{"compound": "TiTa2Ru4Al", "system": "thin (110)-oriented layer, about 9 Å thick, with Ag for the outermost Al", "method": "LDA", "N(E) within ~0.2 eV of EF [states/eV per atom]": 0.645}